Calculated properties

When a Si atom (in Cl5H5HfN3Si2; bonded to 3 Cl and Si) of the adsorbed product of the step Hf-N-H* + Si2Cl6 → Hf-N-Si(SiCl3)Cl2* + HCl (earlier: HfCl4 binds at N-H and loses Cl as HCl, then NH3 replaces the grafted group's Cl with NH2, releasing HCl (three times); SiCl3 = trichlorosilyl) on β-Si3N4 (0001) facet functionalized with NH2 at 6.0/nm² and NH at 6.0/nm² (surface coverage 0.67 nm⁻²) is calculated with r2SCAN ΔSCF on r2SCAN+rVV10 geometries (remark: not checked against measurements; the product may have lower forms), the Si 2p3/2 core-electron binding energy shift (ΔCEBE) relative to Si bound to 3 Cl and Si in an isolated Si2Cl6 molecule is -3.25 eV, the initial-state Si 2p3/2 CLS vs. Si with 3 Cl and one Si as nearest neighbors in Si2Cl6 vapor is -2.26 eV and the core-hole screening contribution to the Si 2p3/2 binding energy shift with respect to Si bound to 3 Cl and another Si in gaseous Si2Cl6 is -0.99 eV.
We ran PBEsol ΔSCF on r2SCAN+rVV10 geometries on a surface Al atom (bonded to 3 N and F; 1.8 Å below the adsorbate-free surface's top heavy atom) beside intact adsorbed EtSH on AlN(0001) with 3/4 ML of F (1 ML = one per top-layer Al atom) (surface coverage 1.00 nm⁻²) (remark: its lab check passed, but had no case like this; the slab has an unscreened polarization field; the slab's own field lowers the top's lines by roughly 0.55 eV against the substrate's; a bond of the surface opens) and found that its binding energy offset of the aluminum 2p3/2 photoemission peak from the substrate's own peak is 0.81 eV.
When the reaction PH3(g) + Cl* → PH2* + HCl(g) (exchange with a surface group; the two bonds swap partners) at a surface Sn atom next to Ge on Cl-terminated Ge(001)-(2×1) (in-plane supercell area 2.56 nm²) is calculated with r2SCAN+rVV10, the product-state bond length of the newly formed P–Sn bond is 2.51 Å.
We ran r2SCAN on r2SCAN+rVV10 geometries on a surface As atom (bonded to 3 Ga, and to Ru of the adsorbate; 0.1 Å below the adsorbate-free surface's top heavy atom) beside intact adsorbed RuO4 on clean (110) surface of GaAs (surface coverage 0.74 nm⁻²) (remark: partly dissociated, with a bond stretched by over 18%; a bond of the surface opens) and found that its ground-state Bader charge of As is -0.49 e and its Bader charge of As with the core hole (hole charge included) is -0.61 e.
We ran DFT (r2SCAN) on a Zn atom (bonded to 4 O; 3.95 Å from the defect) at an O vacancy with one H 4.2 Å away (charge -1; as H on metal; the missing O was bonded to 2 In and 2 Zn; the metals nearest to the vacant site are In at 1.6 Å, Zn at 2.0 Å, Zn at 2.5 Å, In at 3.1 Å and Zn at 3.3 Å) in amorphous In-Zn oxide (In:Zn = 1:2) (remark: such values missed their lab check; a learned potential made the glass; it may ionize in a larger cell; metals trap two of the electrons, and in HSE06 such forms are almost never as stable as charge +1) and found that its nuclear quadrupole coupling constant C_Q of ⁶⁷Zn is 19.6 MHz and its quadrupole asymmetry parameter η is 0.77.
We ran r2SCAN molecular dynamics on one impact of a neutral 35 eV Ar atom on Mo(110)-(2×1)-O, 0.5 ML O in threefold hollow sites (θ = 0°, impact point 0.1 Å from the centre of the largest gap among the topmost atoms, trajectory 1.57 Å from Mo 0.1 Å beneath the top and 1.60 Å from Mo 0.1 Å beneath the top, T = 0 K) (remark: one trajectory, not a mean) and found that its kinetic energy of all atoms neither sputtered nor reflected at the end of the run (383 fs) is 7.29 eV, its net potential energy gained by the end of the 383 fs simulation is 13.27 eV and its accumulated damping loss E_damp to the surrounding solid at the last time step (t = 383 fs) is 9.84 eV.
We ran r2SCAN with half a core hole on an O atom (neighbours Ga at 1.84 Å (which has 4 O), In at 2.09 Å (4 O), In at 2.14 Å (5 O); 2.75 Å from the defect) at an O vacancy (charge +2; the missing O was bonded to 2 In and 1 Ga; nearest metals In at 2.1 Å, In at 2.3 Å, Ga at 2.7 Å, Ga at 3.3 Å and Ga at 3.9 Å) in underdense amorphous InGaZnO4 of density 4.75 g/cm³ (remark: such values missed their lab check; a learned potential made the glass) and found that its O K-edge XAS onset shift vs. the same atom in the defect-free structure is -0.60 eV and its O K-edge NEXAFS centroid shift referenced to the same atom without the defect is -0.19 eV.
We ran G0W0@ωB97X-D3(BJ)//ωB97X-D3(BJ) on gaseous Mo(NtBu)2 (name: bis(tert-butylimido)molybdenum) (remark: not checked against measurements; a ground state's spin is unsure) and found that its binding energy of occupied level 13, counted from the highest, with levels of like energy grouped is 13.7 eV, its binding energy of occupied level 14, counted from the highest, with levels of like energy grouped is 14.9 eV, its binding energy of occupied level 15, counted from the highest, with levels of like energy grouped is 15.1 eV, its binding energy of occupied level 16, counted from the highest, with levels of like energy grouped is 15.3 eV, its binding energy of occupied level 17, counted from the highest, with levels of like energy grouped is 17.4 eV and its binding energy of occupied level 18, counted from the highest, with levels of like energy grouped is 22.1 eV.
When the reaction Ni(PF3)* → Ni* + PF3* on Ni-terminated δ-Ni2Si(100) (axes b < a < c) precovered with 1.9 PF3 per nm² (slab cell with a surface area of 1.05 nm²) is calculated with rev-vdW-DF2, the Ni-P bond length in the transition state (breaking bond) is 2.16 Å, the ν‡ (magnitude of the imaginary frequency, fixed slab) is 88 1/cm, the Q_ads^TS (Bader, net) is -0.12 e and the zero-point energy contribution to the forward activation barrier is -0.02 eV.
When Nb in place of one Cu atom 3.5 Å below the Al-terminated θ-CuAl2(001) surface is calculated with rev-vdW-DF2 (remark: this method missed its lab check on pure metals; a whole plane shifted sideways, so it may depend on the slab's size), the formation energy of substitutional Nb on the Cu site (referenced to the elemental solids) is 1.64 eV.
When an ordered alloy with P on 1 of 16 Cu sites in copper in Fm-3m (neutral Im-3m Cu15P cell, [110] uniaxial tensile loading, all other stresses relaxed to zero) is calculated with DFT (r2SCAN), the [001] lateral strain at a longitudinal tensile strain of 10% is -10.5 %.
When a near-interface Si dangling bond (three Si–C back bonds) in model 3 of polar-face 4H-SiC/SiO2 after Cl addition (in the 4H-SiC, 0.7 Å away from interface 1 with SiO2, Si face (0001)) is calculated with hybrid DFT (HSE06) (remark: one site in one model; its depth differs with its charge), the total spin magnetization in charge state 0 is 0.00 μB, the shortest bond length of the Cl atom, to Si, charge state 0 is 2.063 Å and the intrinsic atomic orbital charge, Cl atom, q = 0 is -0.27 e.